| Formula | System | Functional | Remark | O 1s binding energy shift without final-state effects, relative to the O average in the defect-free film [eV] | O 1s BE shift (initial state only, same atom, defective minus pristine) [eV] |
|---|---|---|---|---|---|
| In-Ga-Zn oxide (amorphous, 5:1:3 metal atomic ratio) | O atom (bonded to 3 In and 1 Zn; 3.86 Å from the defect) at an O vacancy (charge 0; the missing O was bonded to 2 In, 1 Ga and 1 Zn; nearest metals In at 1.7 Å, In at 1.9 Å, Zn at 2.6 Å, Ga at 3.2 Å and Ga at 3.3 Å) | r2SCAN | not checked against measurements; a learned potential made the glass; with the core hole its sign may differ | -0.01 | -0.14 |
| amorphous ternary oxide containing indium and zinc in a mole ratio of 1 to 2 | O atom (bonded to 1 In and 3 Zn; 3.52 Å from the defect) at an O vacancy (charge 0; the missing O was bonded to 2 In and 2 Zn; nearest metals Zn at 1.5 Å, Zn at 1.6 Å, In at 2.3 Å, In at 2.6 Å and Zn at 2.9 Å) | r2SCAN | not checked against measurements; a learned potential made the glass; with the core hole its sign may differ | -0.16 | 0.06 |
| amorphous ternary oxide containing indium and gallium in a mole ratio of 1 to 2 | O atom (bonded to 1 In and 2 Ga; to 2 In and 2 Ga without the defect; 3.15 Å from the defect) at interstitial H (charge +1; as a hydroxyl; nearest metals Ga at 2.3 Å, Ga at 2.4 Å, In at 2.8 Å, Ga at 3.0 Å and Ga at 3.0 Å) | r2SCAN | not checked against measurements; a learned potential made the glass; without the cell's charged background, about 0.2 eV higher per unit of positive charge; with the core hole its sign may differ | 0.27 | 0.28 |
| amorphous In-Ga oxide (In:Ga = 3:1) | O atom (bonded to 3 In; 2.61 Å from the defect) at an O vacancy holding one H (charge -1; as H on metal; the missing O was bonded to 2 In and 2 Ga; nearest metals Ga at 1.8 Å, In at 2.3 Å, In at 2.6 Å, Ga at 3.4 Å and Ga at 3.5 Å) | r2SCAN | not checked against measurements; a learned potential made the glass; the structure isn't a minimum in HSE06; it may ionize in a larger cell; metals trap two of the electrons, and in HSE06 such forms are almost never as stable as charge +1; includes a lasting rearrangement of the glass; without the cell's charged background, about 0.2 eV higher per unit of positive charge; with the core hole its sign may differ | 0.02 | 0.31 |